| formula | symmetry | system | theory | remark | result |
|---|---|---|---|---|---|
| AlN | P63mc | Co on Al's site at the threading edge (a-type) dislocation, Burgers vector 1/3⟨11-20⟩, line along [0001], glide plane (1-100), core structure: 4 ring, one defect per 10.0 Å of line | HSE06 on r2SCAN geometries | not checked against measurements | most stable charge state at the dislocation core with the Fermi level at mid-gap -1 e; lowest-formation-energy charge state in the bulk crystal, EF at midgap -1 e; +1/0 charge-state transition energy at the dislocation core, referenced to the bulk valence band edge 0.73 eV; 0/-1 charge-state transition energy at the dislocation core, referenced to the bulk valence band edge 2.06 eV; ε(+1/0) − E_VBM in the bulk 0.56 eV; ε(0/-1) − E_VBM in the bulk 2.11 eV |
| gallium arsenide (GaAs) | F-43m | As_Ga at the As core of the vacancy-type Frank partial, Burgers vector 1/3⟨111⟩, line along ⟨110⟩, fault plane (111), lowest core structure found, one defect per 16.0 Å of line | HSE06 on r2SCAN geometries | not checked against measurements | most stable charge state at the dislocation core with the Fermi level at mid-gap 0.00 e; lowest-formation-energy charge state in the bulk crystal, EF at midgap 1 e; 0/-2 charge-state transition energy at the dislocation core, referenced to the bulk valence band edge 1.19 eV; ε(+2/+1) − E_VBM in the bulk 0.50 eV; ε(+1/0) − E_VBM in the bulk 0.86 eV |
| Ag interstitial in a-La2Si2O7 | - | Fermi level at mid-gap | r2SCAN+rVV10 on r2SCAN geometries | not checked against measurements; a learned potential made the glass | most stable charge state 1 e |
| Ir interstitial in a-SnO2 | - | Fermi level at mid-gap | r2SCAN | not checked against measurements; a learned potential made the glass; no lower charge was tried; the cell was lower at charge 0, +1, +2 and +3, which isn't counted; charge or spin leaves the guest in some cells | most stable charge state -1 e |
| Al interstitial in a-HfAl2O5 | - | Fermi level at mid-gap | HSE06 on r2SCAN geometries | not checked against measurements; a learned potential made the glass | most stable charge state 3 e |
| silicon (Si) | Fd-3m | substitutional Tl on the Si site at the 90° Shockley partial dislocation, Burgers vector 1/6⟨112⟩, line along ⟨110⟩, glide plane (111), core structure: glide set, with the double-period reconstruction, one defect per 15.4 Å of line | HSE06 on r2SCAN geometries | not checked against measurements | most stable charge state at the dislocation core with the Fermi level at mid-gap -1 e; lowest-formation-energy charge state in the bulk crystal, EF at midgap -1 e; 0/-1 charge-state transition energy at the dislocation core, referenced to the bulk valence band edge 0.21 eV; ε(0/-1) − E_VBM in the bulk 0.20 eV |
| ZnO | P63mc | Sn on Zn's site at the threading screw (c-type) dislocation, Burgers vector [0001], line along [0001], lowest core structure found, one defect per 10.4 Å of line | HSE06 on r2SCAN geometries | not checked against measurements | most stable charge state at the dislocation core with the Fermi level at mid-gap 2 e; lowest-formation-energy charge state in the bulk crystal, EF at midgap 2 e; +2/0 charge-state transition energy at the dislocation core, referenced to the bulk valence band edge 2.04 eV; ε(+2/+1) − E_VBM in the bulk 2.29 eV |
| Ge | Fd-3m | interstitial H at the 90° Shockley partial, Burgers vector 1/6⟨112⟩, line along ⟨110⟩, glide plane (111), core structure: glide set, with the single-period reconstruction, one defect per 16.1 Å of line | HSE06 on r2SCAN geometries | not checked against measurements; an electronic state is unsure | most stable charge state at the dislocation core with the Fermi level at mid-gap -1 e; lowest-formation-energy charge state in the bulk crystal, EF at midgap 1 e; 0/-1 charge-state transition energy at the dislocation core, referenced to the bulk valence band edge 0.21 eV; ε(+1/-1) − E_VBM in the bulk 0.47 eV |
| Mo interstitial in a-GeS2 | - | Fermi level at mid-gap | HSE06 on r2SCAN geometries | not checked against measurements; a learned potential made the glass; no lower charge was tried; the guest binds to a flaw of the glass in some cells | most stable charge state 0.00 e |
| Rh interstitial in a-La2O3 | - | Fermi level at mid-gap | DD-PBE0 on r2SCAN geometries | not checked against measurements; a learned potential made the glass | most stable charge state 1 e |
| SiC | P63mc | Nb on Si's site at the C core of the basal 90° Shockley partial, 4H polytype, Burgers vector 1/3⟨1-100⟩, line along ⟨11-20⟩, glide plane (0001), core structure: glide set, with the double-period reconstruction, one defect per 12.3 Å of line | HSE06 on r2SCAN geometries | not checked against measurements | most stable charge state at the dislocation core with the Fermi level at mid-gap -1 e; lowest-formation-energy charge state in the bulk crystal, EF at midgap 1 e; +1/-1 charge-state transition energy at the dislocation core, referenced to the bulk valence band edge 1.47 eV; ε(+1/0) − E_VBM in the bulk 2.09 eV; ε(0/-1) − E_VBM in the bulk 2.82 eV |
| gallium nitride (GaN) | P6_3mc | N interstitial at the perfect 1/3⟨11-20⟩(0001) screw dislocation, Burgers vector 1/3⟨11-20⟩, line along ⟨11-20⟩, core structure: shuffle set, in the middle of a six-membered ring, one defect per 12.7 Å of line | HSE06 on r2SCAN geometries | not checked against measurements | most stable charge state at the dislocation core with the Fermi level at mid-gap 0.00 e; lowest-formation-energy charge state in the bulk crystal, EF at midgap 1 e; +3/+2 charge-state transition energy at the dislocation core, referenced to the bulk valence band edge 0.63 eV; +2/+1 charge-state transition energy at the dislocation core, referenced to the bulk valence band edge 1.11 eV; +1/0 charge-state transition energy at the dislocation core, referenced to the bulk valence band edge 1.16 eV; 0/-1 charge-state transition energy at the dislocation core, referenced to the bulk valence band edge 1.81 eV |
| extra Ir atom in ordinary-density amorphous SiO2 built by bond switching | - | Fermi level at mid-gap | PBEsol on r2SCAN geometries | not checked against measurements; the glass is a bond-switching model | most stable charge state 0.00 e |
| In interstitial in a-TiO2 | - | Fermi level at mid-gap | DD-PBE0 on r2SCAN geometries | not checked against measurements; a learned potential made the glass | most stable charge state 3 e |
| indium phosphide (InP) | F-43m | Be_In at the In core of the Lomer edge dislocation, Burgers vector 1/2⟨110⟩, line along ⟨110⟩, glide plane (001), core structure: 5/7 ring, one defect per 16.7 Å of line | HSE06 on r2SCAN geometries | not checked against measurements; the crystal between the cell's cores is strongly sheared | most stable charge state at the dislocation core with the Fermi level at mid-gap 1 e; lowest-formation-energy charge state in the bulk crystal, EF at midgap -1 e |
| one Sc interstitial in organosilicate glass (SiCOH) with one CH3 per Si | - | Fermi level at mid-gap | PBEsol on r2SCAN geometries | not checked against measurements; the glass is a bond-switching model; a higher charge may be more stable | most stable charge state 1 e |
| AlAs | F-43m | As on Al's site at the As core of the 90° Shockley partial, Burgers vector 1/6⟨112⟩, line along ⟨110⟩, glide plane (111), core structure: glide set, with the double-period reconstruction, one defect per 16.1 Å of line | HSE06 on r2SCAN geometries | not checked against measurements | most stable charge state at the dislocation core with the Fermi level at mid-gap 0.00 e; lowest-formation-energy charge state in the bulk crystal, EF at midgap 1 e; 0/-1 charge-state transition energy at the dislocation core, referenced to the bulk valence band edge 1.06 eV; -1/-2 charge-state transition energy at the dislocation core, referenced to the bulk valence band edge 1.15 eV; ε(+2/+1) − E_VBM in the bulk 0.69 eV; ε(+1/0) − E_VBM in the bulk 1.13 eV |
| carbon (C) | Fd-3m | carbon vacancy at the 90° Shockley partial dislocation core, Burgers vector 1/6⟨112⟩, line along ⟨110⟩, glide plane (111), core structure: glide set, with the double-period reconstruction, one defect per 10.1 Å of line | HSE06 on r2SCAN geometries | not checked against measurements | most stable charge state at the dislocation core with the Fermi level at mid-gap 0.00 e; lowest-formation-energy charge state in the bulk crystal, EF at midgap -1 e; +1/0 charge-state transition energy at the dislocation core, referenced to the bulk valence band edge 0.27 eV; 0/-1 charge-state transition energy at the dislocation core, referenced to the bulk valence band edge 2.81 eV; -1/-2 charge-state transition energy at the dislocation core, referenced to the bulk valence band edge 4.13 eV; ε(+2/+1) − E_VBM in the bulk 0.24 eV |
| extra Tl atom in porous OSG (SiCOH) with CH3:Si = 2:3 | - | Fermi level at mid-gap | r2SCAN | not checked against measurements; the glass is a bond-switching model | most stable charge state 1 e |
| extra W atom in amorphous SiOₓ with x = 1.5 | - | Fermi level at mid-gap | r2SCAN+rVV10 on r2SCAN geometries | not checked against measurements; the glass is a bond-switching model; no lower charge was tried | most stable charge state 0.00 e |
| an extra K atom in amorphous TeO2 | - | Fermi level at mid-gap | DD-PBE0 on r2SCAN geometries | not checked against measurements; a learned potential made the glass | most stable charge state 1 e |
| interstitial Y atom in organosilicate glass (SiCOH) with one methyl per three Si atoms | - | Fermi level at mid-gap | DD-PBE0 on r2SCAN geometries | not checked against measurements; the glass is a bond-switching model; a higher charge may be more stable | most stable charge state 1 e |
| Ca-atom interstitial in amorphous SiCN:H film material with hydrogen concentration of 21 at.% | - | Fermi level at mid-gap | DD-PBE0 on r2SCAN geometries | not checked against measurements; the glass is a bond-switching model; no lower charge was tried; the guest binds to a flaw of the glass in some cells | most stable charge state 0.00 e |
| Rh-atom interstitial in amorphous SiCN:H film material with hydrogen concentration of 21 at.% | - | Fermi level at mid-gap | r2SCAN | not checked against measurements; the glass is a bond-switching model; no lower charge was tried; the guest binds to a flaw of the glass in some cells | most stable charge state -1 e |